Computed values

Within r²SCAN with HSE06 band edges, Rh on Zr's site in HfZrO4 [Cmmm] is found to have a zero-phonon line (ZPL) for electron capture at q = 0 of 3.40 eV, a Franck-Condon shift dFC for capture of an electron by a center of charge 0 of 0.78 eV, an avg. phonon energy (e⁻ capture at q = 0) of 78 meV, a S (Huang–Rhys, lower bound) for e⁻ capture at q = 0 of 10.0, a classical electron capture barrier for charge state 0 of 2.20 eV and an emission bandwidth at 300 K for electron capture by a center of charge 0 of 0.61 eV.